First-principles data

| Compound | Method | Remark | Result |
|---|---|---|---|
| surface step CH2C(C)CCH(ads) → CH2CC(ads) + CHC(ads) on CsCl-structured RuSi(110) with mixed Ru/Si termination | harmonic transition-state theory on r2SCAN+rVV10//rev-vdW-DF2 | the same calculation in rev-vdW-DF2 missed its lab check on barriers | log10 of the forward rate constant in s⁻¹ (200 °C) 0.9; log10 of the forward rate constant in s⁻¹ (300 °C) 3.3; log10 of the forward rate constant in s⁻¹ (400 °C) 4.9; log10 of the backward rate constant in s⁻¹ (300 °C, per site at unit coverages) 2.7 |
| SiCl3I(ads) → SiCl2I(ads) + Cl(ads) on Si-terminated NbSi2(10-12) | harmonic transition-state theory on r2SCAN+rVV10//rev-vdW-DF2 | the same calculation in rev-vdW-DF2 missed its lab check on barriers; further bonds break past the saddle | log10 of the forward rate constant in s⁻¹ (200 °C) 5.6; log10 of the forward rate constant in s⁻¹ (300 °C) 6.9; log10 of the forward rate constant in s⁻¹ (400 °C) 7.8; log10 of the backward rate constant in s⁻¹ (300 °C, per site at unit coverages) -4.9; log10 of the reaction probability per collision from the gas (300 °C) -5.2 |